First-principles data

Calculations on Ni on Zn's site in wurtzite ZnO (space group P63mc) (charge 0, spin 1, about Cs symmetry, nucleus: O with 1 Ni at 1.97 Å and 3 Zn at 1.97 to 1.98 Å, 1.97 Å from the atom with the most spin) with PBEsol on HSE06 geometries yield a ¹⁷O hyperfine coupling (Axx + Ayy + Azz)/3 of -11.6 MHz, an anisotropic part b of the ¹⁷O hyperfine interaction (A∥ = a_iso + 2b) of -9.00 MHz, a nuclear quadrupole coupling constant of ¹⁷O of -1.43 MHz and a spin density integrated over the atom's Voronoi cell of 0.135 electrons. With HSE06 on r2SCAN geometries, we obtain for an O atom (bonded to 4 In; 3.78 Å from the defect) at an O vacancy holding one H (charge -1; as H on metal; the missing O was bonded to 1 In, 1 Ga and 1 Zn; nearest metals In at 1.7 Å, Ga at 1.8 Å, Ga at 2.7 Å, Ga at 3.1 Å and In at 3.7 Å) in amorphous In-Ga-Zn oxide (In:Ga:Zn = 3:2:1) (remark: such values missed their lab check; a learned potential made the glass; metals trap two of the electrons, and in HSE06 such forms are almost never as stable as charge +1; includes a lasting rearrangement of the glass; the sign means little, as η is near 1) a ¹⁷O quadrupolar coupling constant C_Q of 2.93 MHz. With PBE0-D4//rev-vdW-DF2, we obtain for the sublimation 1/3 Al3(CH2SiMe3)6H3(s) → AlC8H23Si2(g) (CH2SiMe3 has SMILES C[Si](C)(C)[CH2-]) (molecular crystal, space group P21/c, 4 formula units per primitive cell, an ordered model of a disordered crystal) (remark: the same calculation in rev-vdW-DF2 missed its lab check on differences between like compounds) a static energy of sublimation ΔE_sub, phonons and molecular vibrations excluded of 147.3 kJ/mol and an approximate solid-to-gas enthalpy change at 298 K (static energy change − 2RT) of 142.4 kJ/mol. With DD-r2SCAN, we obtain for the H_i–N_O complex in quartz (silica) (space group P3_221) (net spin 1 μB at charge -1 and 0 μB at charge -2, in a metastable form at charge -2) (remark: one charge is never the lowest (negative U); the pair isn't bound at some charges; one vibration describes it poorly; such barriers missed their lab check, and real ones can be far lower) a classical barrier for electron capture at charge state -1 (configuration-coordinate diagram) of 0.52 eV. With G0W0@ωB97X-D3(BJ)//ωB97X-D3(BJ), we obtain for gaseous SeMe(NHtBu) (name: (tert-butylamido)(methyl)selenium) a binding energy of occupied level 1, counted from the highest, with levels of like energy grouped of 8.3 eV, a binding energy of occupied level 2, counted from the highest, with levels of like energy grouped of 8.9 eV, a binding energy of occupied level 3, counted from the highest, with levels of like energy grouped of 11.5 eV, a binding energy of occupied level 4, counted from the highest, with levels of like energy grouped of 11.8 eV, a binding energy of occupied level 5, counted from the highest, with levels of like energy grouped of 12.2 eV and a binding energy of occupied level 6, counted from the highest, with levels of like energy grouped of 12.7 eV. Calculations on the reaction AsH2C(CH3)3(g) → AsHC(CH3)3* + H* (dissociative adsorption) at the two atoms of one dimer (bare As and bare As) on c(4×4)β reconstruction of clean AlAs(001) (the dimer is the middle one of its block, 1.28 nm² cell) with r2SCAN+rVV10 (remark: this method missed its lab check on barriers) yield an Ea from the adsorbed state of 1.76 eV, an ETS − E(separated reactants) of 1.27 eV and an overall energy barrier (largest rise from any state to a later one) of 1.76 eV. Calculations on the P_N–As_N complex in wurtzite gallium nitride (space group P6_3mc) (charge +1, spin 1/2, about C1 symmetry, nucleus: Ga with 3 N at 1.92 to 1.93 Å and 1 P at 2.28 Å, 5.04 Å from the atom with the most spin) with HSE06 yield a ⁶⁹Ga nuclear quadrupole coupling eQV_zz/h of 23.5 MHz, an asymmetry parameter η of 0.07, a spin density integrated over the atom's Voronoi cell of 0.055 electrons, a PAW-sphere s spin population of the atom of 0.005 electrons, a p-orbital spin population in the atom's PAW sphere of 0.030 electrons and a d contribution to the site's PAW-sphere spin magnetisation of 0.010 electrons. With r2SCAN+rVV10, we obtain for the band of the C-H stretch of CH bonded to two C and Ru (the lower in wavenumber of 2 such; 4 modes per cell) at the reacting site after the step RuCp2 → Ru(C5H5)* + C5H5* on bare (0001)-oriented Ru (1.0 nm² cell) (remark: the product may have lower forms) a mean bond length ⟨r⟩ of the stretching bonds of 1.085 Å and a longitudinal Cartesian force constant between the bonded atoms of 32.4 eV/Å².